According to PBEsol+D3(BJ), Al₂GaInCu₄S₈ in Amm2, #38 (remark: doubtful: it includes the strain energy of another functional's geometry) has a formation energy of -0.72 eV/atom.
At the PET-OMAD-S (machine-learned potential) level, In₄PAsBiSb in Pm, #6 shows a formation energy of -0.06 eV/atom.